wurtzite Zn0.67Mg0.33O with Sc on 12.5% of the cation sites and compensating vacancies on 6.25% of the cation sites, stress-free, one quasi-random Zn23Mg16Sc6O48 cell / hybrid DFT (HSE06) (remark: the same calculation in r2SCAN+rVV10 missed its lab check) / high-frequency dielectric constant perpendicular to the c axis: 3.24 / electronic dielectric constant along [0001]: 3.29
w-ZnO with 2.08% Ce and 2.08% compensating vacancies on the cation sublattice, fully relaxed Zn₄₆CeO₄₈ supercell, one special quasi-random structure / DFT (r2SCAN) (remark: the same calculation in r2SCAN+rVV10 missed its lab check) / high-frequency dielectric constant perpendicular to the c axis: 4.39 / electronic dielectric constant along [0001]: 4.47
wurtzite ZnO alloyed with Be at 8.33% of the cation sites, (0001) film, +3% epitaxial strain, one Zn₄₄Be₄O₄₈ SQS supercell / DFT-PBEsol (remark: the same calculation in r2SCAN+rVV10 missed its lab check) / high-frequency dielectric constant perpendicular to the c axis: 4.92 / electronic dielectric constant along [0001]: 4.91
Na and In co-doped wurtzite ZnO (16.7% and 16.7% of cation sites, respectively), fully relaxed Zn₃₂Na₈In₈O₄₈ supercell, one special quasi-random structure / r2SCAN+rVV10 (remark: this method missed its lab check; the gap is narrow, which makes responses unsure) / high-frequency dielectric constant perpendicular to the c axis: 4.69 / electronic dielectric constant along [0001]: 4.82
Mg and Si co-doped wurtzite GaN (8.33% and 8.33% of cation sites, respectively), (0001) film, +2% epitaxial strain, one Ga₄₀Mg₄Si₄N₄₈ SQS supercell / DFT-PBEsol (remark: the same calculation in r2SCAN+rVV10 missed its lab check) / high-frequency dielectric constant perpendicular to the c axis: 5.85 / electronic dielectric constant along [0001]: 5.92
wurtzite ZnO alloyed with Ca at 50% of the cation sites, fully relaxed Zn₂₄Ca₂₄O₄₈ supercell, one special quasi-random structure / hybrid DFT (HSE06) (remark: the same calculation in r2SCAN+rVV10 missed its lab check) / high-frequency dielectric constant perpendicular to the c axis: 3.31 / electronic dielectric constant along [0001]: 3.32